Calculated properties

[r2SCAN] calcium solute at the Σ3[1-10](112) symmetrical tilt grain boundary in body-centered cubic molybdenum, one solute atom per 0.73 nm² (remark: this method missed its lab check): segregation energy at the most stable site, relative to a substitutional site in bulk Mo (negative = favorable segregation) = -0.20 eV